{"compound": "hexagonal AlTa₂C", "space_group": "P6₃/mmc", "system": "V_Ta–N complex, N coordinated by 3 Al and 1 Ta", "method": "r²SCAN", "remark": "rough, from a coarse k-mesh", "trace of the relaxation volume tensor [Å3]": 3.2}
{"compound": "amorphous In-Ga-Zn-O (In:Ga:Zn = 1:3:6)", "system": "O atom (bonded to 1 Ga and 3 Zn; 2.65 Å from the defect) at an O vacancy holding one H (charge -1; as H on metal; the missing O was bonded to 2 Ga and 1 Zn; nearest metals Ga at 1.7 Å, Zn at 1.9 Å, Ga at 2.5 Å, Zn at 3.2 Å and Ga at 3.3 Å)", "method": "r²SCAN", "remark": "not checked against measurements; a learned potential made the glass; it may ionize in a larger cell; metals trap two of the electrons, and in HSE06 such forms are almost never as stable as charge +1; without the cell's charged background, about 0.2 eV higher per unit of positive charge; with the core hole its sign may differ", "initial-state contribution to the O 1s binding energy shift from the average over O atoms in the defect-free film [eV]": 0.14, "change in the atom's initial-state O 1s binding energy on introducing the defect [eV]": -0.25}
{"compound": "amorphous In-Ga-O with In:Ga = 1:1", "system": "O atom (bonded to 1 In and 2 Ga; 2.84 Å from the defect) at an O vacancy holding one H (charge -1; as H on metal; the missing O was bonded to 1 In and 2 Ga; nearest metals Ga at 2.0 Å, Ga at 2.2 Å, In at 2.3 Å, In at 2.8 Å and In at 3.5 Å)", "method": "r²SCAN", "remark": "not checked against measurements; a learned potential made the glass; metals trap two of the electrons, and in HSE06 such forms are almost never as stable as charge +1; includes a lasting rearrangement of the glass; without the cell's charged background, about 0.2 eV higher per unit of positive charge; with the core hole its sign may differ", "initial-state contribution to the O 1s binding energy shift from the average over O atoms in the defect-free film [eV]": 0.26, "change in the atom's initial-state O 1s binding energy on introducing the defect [eV]": -0.03}
{"compound": "amorphous phase of InGaZnO₄", "system": "reaction Ga-O + H2O → Ga-OH + H-O of one molecule with one Ga-O bond, one representative 1.87 Å bond, the attacked gallium having 5 O neighbours and the leaving O having 1 Ga, 2 Zn and 1 In neighbours at 103°, 106° and 131° from the bond", "method": "transition-state theory on r2SCAN+rVV10", "remark": "not checked against measurements; a learned potential made the glass; other bonds change too; may be several orders of magnitude too high; the search is unsure in glasses with a metal; rough, as the saddle's unstable mode wasn't resolved; the attacked bond doesn't fully break; no tunnelling or back reaction", "log10 of the reaction rate per bond in s⁻¹ at 25 °C, in equilibrium with the gas at 1 bar": -11.8}